Ge2O8ScTa (I-4m2, #119), N replacing O (site 1 of 2), 1 in 32; DFT-HSE06; calculated widest gap near the Fermi level: 2.581 eV; calculated gap between filled and empty levels: 2.581 eV; net spin moment of the cell: 1 μB; largest spin moment on one atom: 0.649 μB
Ge2LaO8Ta (I-4, #82), In replacing Ge (site 1 of 2), 1 in 4; DFT-HSE06; calculated widest gap near the Fermi level: 2.839 eV; calculated gap between filled and empty levels: 2.248 eV; net spin moment of the cell: 1 μB; largest spin moment on one atom: 0.665 μB
Cd3S4Zn (Cc, #9), neutral S-site vacancy (site 2 of 4), 32-atom cell; HISS; calculated widest gap near the Fermi level: 2.790 eV; calculated gap between filled and empty levels: 2.790 eV
GaInSSe (R3m, #160), neutral In-on-Se antisite defect (next to 3 In), 32-atom cell; GAM; calculated widest gap near the Fermi level: 0.317 eV; calculated gap between filled and empty levels: 0.000 eV